We ran HSE06//r²SCAN+rVV10 on Br-for-NH<sub>2</sub> exchanged AlN(10-10) at 2.2 per nm², with one NH<sub>2</sub> on each top Al and one H on each top N before the exchange (0.93 nm² cell) and found that its E<sub>VBM</sub> − E<sub>vac</sub> for the upper half of the slab is -6.61 eV and its LUMO energy of the top half of the slab with respect to the vacuum level is -1.46 eV.
When Cl-adsorbed Si(111) (θ = 7.8 Cl/nm², clean starting surface: 2×2 with adatoms and rest atoms) (1.53 nm² cell) is calculated with HSE06//r²SCAN+rVV10 (remark: a rebuilt layer, which a real surface needn't reach; r2SCAN+rVV10 missed its lab check on level shifts), the E<sub>VBM</sub> − E<sub>vac</sub> for the upper half of the slab is -6.27 eV and the LUMO energy of the top half of the slab with respect to the vacuum level is -4.63 eV.
When Ge(100)-(2×1) whose dimer atoms each bear one Cl, after 12.5 O per nm² have adsorbed (1.28 nm² cell) is calculated with r²SCAN+rVV10 (remark: a rebuilt layer, which a real surface needn't reach; this method missed its lab check on level shifts), the E<sub>VBM</sub> − E<sub>vac</sub> for the upper half of the slab is -6.16 eV and the LUMO energy of the top half of the slab with respect to the vacuum level is -4.76 eV.
When initially bare α-Al2O3(1-102), after adsorbing 8.2 HBr per nm² (1.22 nm² cell) is calculated with HSE06//r²SCAN+rVV10 (remark: a rebuilt layer, which a real surface needn't reach), the E<sub>VBM</sub> − E<sub>vac</sub> for the upper half of the slab is -8.04 eV and the LUMO energy of the top half of the slab with respect to the vacuum level is -3.43 eV.